Computed values

Within HSE06, the GaTi2 (001) surface (Cmcm, orthorhombic) (film thickness 4.5 Å) is found to have a calculated energy band gap of 0.00 eV.
Within r²SCAN+SOC, CsIn2KPb2 (P4mm, tetragonal) (remark: doubtful) is found to have a DOS near E_F (about ±0.4 eV) of 0.214 states/eV per atom.
C3GeSiSn (P1, triclinic) was studied in GGA-PBEsol (remark: doubtful: the cell and its end members may not have kept one structure), where its mixing enthalpy with respect to Cm GeSi2C3 and Cm GeSn2C3 equals 60.73 meV/atom.
the HOSY (010) surface (P2_1/m, monoclinic) (film thickness 3.9 Å) was studied in HSE06, where its calculated energy band gap equals 4.16 eV.